Calculated properties

## Pb(111) on GeO2(0001) (quartz structure)
r²SCAN+rVV10 results
remark: this method failed a lab check: a work of adhesion's change between two substrates
work of separation: 0.30 J/m²
work of adhesion (limited to the metal's work of cohesion): 0.30 J/m²
contact angle: 111 degrees

## R-3m CaGa2As2(11-20)/P-4m2 AlInAs2(100) [zincblende (110)] interface
r²SCAN+rVV10 results
work of separation: 0.98 J/m²
shortest distance across the interface: 2.44 angstrom
interface dipole barrier: -0.76 eV

## amorphous Ti0.7Ca0.3O1.7/4H-SiC
dielectric-dependent PBE0 results
remark: a learned potential made the glass
theoretical insulator bandgap Eg: 5.103 eV

## ScB12 on CdTe(001)
DFT (r2SCAN) results
γ_int: 1.88 J/m²

## Si0.5625Ge0.4375/Si0.21875Ge0.6875Sn0.09375 on Ge(001)
HSE06 with spin–orbit coupling results
conduction band offset ΔEc (positive if lower in the first layer): 0.432 eV
valence band offset ΔEv (positive if lower in the second layer): -0.318 eV
theoretical band gap of the first layer: 0.640 eV
theoretical band gap of the second layer: 0.753 eV

## P-3m1 CaMg2N2(0001) on R-3m RbLuO2(0001)
r²SCAN+rVV10 with HSE06 band edges results
valence band offset ΔEv (positive if lower in the substrate): -0.57 eV
conduction band offset ΔEc (positive if lower in the substrate): -2.43 eV

## film of In(101) on MgSiN2(100)
r²SCAN+rVV10 with HSE06 band edges results
n-type SBH: 3.03 eV

## amorphous TiO1.71N0.19/SiGe3
r²SCAN with hybrid band edges results
remark: a learned potential made the glass; this method failed its lab check
ΔEc (barrier for electrons): 0.588 eV
ΔEv (barrier for holes): 2.506 eV

## P3121 Te(10-10) on R3m InGaZnO4(11-20)
r²SCAN+rVV10 results
work of separation: 0.45 J/m²
shortest distance across the interface: 2.30 angstrom
interface dipole barrier: -0.41 eV

## Ge–Al0.6875Ga0.3125As0.5P0.5 heterointerface on Ge(110)
HSE06 with spin–orbit coupling results
remark: this method failed a lab check: barrier for electrons
conduction band offset ΔEc (positive if lower in the first layer): 0.058 eV

## I-42d AgGaSe2(101) on I-42d ZnSnAs2(101)
r²SCAN+rVV10 results
remark: this method missed its lab check
valence band offset ΔEv (positive if lower in the substrate): -0.90 eV
conduction band offset ΔEc (positive if lower in the substrate): -0.36 eV

## R-3m SrNiF6(11-20)/P3121 Te(10-10) interface
r²SCAN+rVV10 results
work of separation: 0.49 J/m²
shortest distance across the interface: 2.67 angstrom
interface dipole barrier: 2.45 eV